2H-lead iodide, biaxially strained by -1.2% in the (0001) plane | PBE+D3(BJ) | relative change in the (0001) interplanar spacing: 1.182 %